First-principles data

Task: estimate the PBEsol+DMFT result for TiAlIr$_{2}$Co$_{4}$ in Pmm2, no. 25.
Answer: calculated band gap E$_{g}$ 0.00 eV

Q: What does r2SCAN-L give for the (110) surface of Ti3MoGa2 in P4/mmm (11.3 Å film)?
A: The calculated band gap E$_{g}$ is 0.00 eV.